DFT results

Within SevenNet-0 (machine-learned potential), Pt6Te5S (R32) is found to have a volume of 21.7 Å3/atom.
Pb3ZrTiRuO9 (No. 38) was studied in PBEsol+U, where its density of electronic states g(E) within roughly 0.4 eV on either side of the Fermi level equals 0.215 states/eV per atom, its spin polarisation in the vicinity of the Fermi level equals -37.47 % and its maximum local spin moment equals 1.306 μ_B.
Cr5Si (No. 65) (P = 5 GPa) was studied in DFT (PBEsol) (remark: doubtful), where its density of electronic states g(E) within roughly 0.2 eV on either side of the Fermi level equals 0.706 states/eV per atom, its spin polarisation in the vicinity of the Fermi level equals -9.36 % and its maximum local spin moment equals 0.886 μ_B.
In3BN2P2 (No. 156) (ε_biax = -2.4% in the (0001) plane) was studied in HSE06 hybrid DFT, where its density of electronic states g(E) within roughly 0.2 eV on either side of the Fermi level equals 0.070 states/eV per atom.